First-principles data

GGA-PBE run on KCu₃S₂ [C2/m] finished: me* = 0.28 m0
r²SCAN run on CuGe₂P₃ [Cmc2₁] finished: me* = 0.32 m0
r²SCAN run on CuBr-IV finished: me* = 0.28 m0; vs experiment: CuBr (F-43m): electron mass 0.28 m_e (from emission band temperature shift, exciton-electron collision emission)
r²SCAN+rVV10 run on Hg₂GeSe₄ [I-4] finished: me* = 0.10 m0
r²SCAN run on LiCaN [P4₂/mmc] finished: me* = 0.31 m0
GGA-PBEsol run on Ac₂MgO₄ [Cmce] finished: me* = 0.56 m0
r²SCAN run on LiZn₂O(BO₃) [Pc] finished: me* = 0.43 m0
r²SCAN+rVV10 run on Sn₃Te₂I₂ [R-3m] finished: me* = 0.30 m0